Simulation summary

[r2SCAN] Cl diffusion along the Σ5 (001) twist grain boundary in fcc Rh (remark: this method missed its lab check): migration barrier of the Cl_Rh–V_Rh complex in the [310] direction = 1.62 eV, migration barrier of the Cl_Rh–V_Rh complex in the [-130] direction = 1.64 eV